{"formula": "interstitial O at the Σ5 (310)[001] symmetric tilt grain boundary in diamond-cubic Si", "case": "charge 0, one solute atom per 0.94 nm²", "xc": "r²SCAN", "remark": "not checked against measurements", "min E_seg vs. interstitial solute in bulk Si (E_seg < 0: segregation favored) [eV]": -0.58}